Computed values

crystal & method & remark & result \\
\hline
tetragonal Ba2SnO4(001) with a hexagonal SrAg5(0001) overlayer & r²SCAN+rVV10 & this method failed a lab check: work of separation & work of separation 0.61 J/m² \\
tetragonal AlInAs2(100) [zincblende (110)] with a cubic NbRuSb(110) overlayer & r²SCAN+rVV10 & - & work of separation 2.20 J/m²; shortest distance across 2.52 Å; interface dipole 0.10 eV \\
matlockite-type BiOCl(001) covered by Sb(0001) & r²SCAN+rVV10 & this method failed a lab check: a work of adhesion's change between two substrates & work of separation 0.27 J/m²; work of adhesion (at most twice the metal's surface energy) 0.27 J/m²; contact angle 96 degrees \\
tetragonal AgGaSe2(110) with a cubic V3Si(110) overlayer & r²SCAN+rVV10 & this method failed a lab check: work of separation & work of separation 2.86 J/m² \\
tetragonal AlGaAs2(112) [zincblende (110)] with a cubic BP(110) overlayer & r²SCAN+rVV10 & - & work of separation 1.59 J/m²; shortest distance across 2.06 Å; interface dipole 0.91 eV \\
tetragonal Ag2BaGeS4(110) with a cubic Ir(111) overlayer & r²SCAN+rVV10 & this method failed a lab check: work of separation & work of separation 1.58 J/m² \\
P41212 MgAs4(101) on I4mm BaSrTi2O6(110) [perovskite (100)] & r²SCAN+rVV10 & - & work of separation 0.93 J/m²; shortest distance across 2.04 Å; interface dipole 0.57 eV \\
trigonal Mg3Nb6O11(11-20) with a hexagonal WN(0001) overlayer & r²SCAN+rVV10 & this method failed a lab check: work of separation & work of separation 2.52 J/m² \\
Hf-terminated orthorhombic perovskite-type SrHfO3(010) covered by Ti(0001) & r²SCAN+rVV10 & this method failed a lab check: a work of adhesion's change between two substrates & work of separation 2.30 J/m²; work of adhesion (at most twice the metal's surface energy) 2.30 J/m²; contact angle 92 degrees \\
orthorhombic InS(100) with a tetragonal Ga2AsP(100) [zincblende (110)] overlayer & r²SCAN+rVV10 & - & work of separation 0.64 J/m²; shortest distance across 2.29 Å; interface dipole -0.22 eV \\
Pnma NiSi(001) on Fd-3m C(100) & r²SCAN+rVV10 & this method failed a lab check: work of separation & work of separation 3.31 J/m² \\
tetragonal AlInP2(001) [zincblende (100)] with a trigonal Pr2O2Se(01-11) overlayer & r²SCAN+rVV10 & - & work of separation 0.90 J/m²; shortest distance across 2.17 Å; interface dipole -0.72 eV \\
orthorhombic InGaN2(010) [wurtzite (10-10)] with a hexagonal Cr2AlC(0001) overlayer & r²SCAN+rVV10 & this method failed a lab check: work of separation & work of separation 3.14 J/m² \\
orthorhombic AlInN2(100) [wurtzite (11-20)] with a tetragonal Ca4P2O(110) overlayer & r²SCAN+rVV10 & - & work of separation 1.63 J/m²; shortest distance across 2.17 Å; interface dipole -2.34 eV \\
trigonal Ge2Sb2Te5(0001) with a trigonal SrGeTeO6(11-22) overlayer & r²SCAN+rVV10 & - & work of separation 0.31 J/m²; shortest distance across 3.03 Å; interface dipole 0.51 eV \\
P6/mmm MgB2(10-10) on I41/a BaAu2O4(112) & r²SCAN+rVV10 & this method failed a lab check: work of separation & work of separation 4.60 J/m² \\